Computed values

Cd2SeTe (space group Cm), (010) surface, 6.7 Å film by PBEsol -> surface formation energy 0.27 J/m²
NbRhSb (space group F-43m), (110) surface, 4.3 Å film by PBEsol -> surface formation energy 1.41 J/m²
(010) Ag2GeS2Te surface (space group Imm2, no. 44), 5.9 Å thick film by HSE06 -> surface formation energy 0.20 J/m²
(100) SrNi2Ga2 surface (space group I4/mmm, no. 139), 12.4 Å thick film by N12 (remark: doubtful: it includes the strain energy of another functional's geometry) -> surface formation energy 1.07 J/m²